DFT results

dangling bond on a Ga atom bonded to three N, with H added, near the interface of Si3N4 on the polar orientations of Al0.25Ga0.75N, within Al0.25Ga0.75N at 0.6 Å from interface 1, formed by Si3N4 and the metal-polar (0001) surface of Al0.25Ga0.75N by HSE06 (remark: one site in one model; the defect moves or rebonds away from this site; a lower structure may be missing; not checked against measurements) → binding energy (positive if bound) relative to interstitial H 5.8 Å into the Al0.25Ga0.75N, Fermi level at the CBM of Al0.25Ga0.75N 0.96 eV